DFT results

## PtGe deposited on Si(111)
r2SCAN with HSE06 band edges results
electron barrier: 0.656 eV
hole barrier: 0.463 eV

## amorphous Ta0.7La0.3O2.2 on 4H-SiC
dielectric-dependent PBE0 results
remark: a learned potential made the glass
calculated insulator gap: 5.72 eV

## AlAs(110) covered by MgO(100)
r2SCAN+rVV10 results
work of separation: 0.527 J/m²
shortest distance across: 1.88 Å
interface dipole: -2.23 eV

## MgPdF₆(011̄2) covered by tetragonal MoO₂(100)
r2SCAN+rVV10 results
remark: this method failed a lab check: work of separation
work of separation: 1.28 J/m²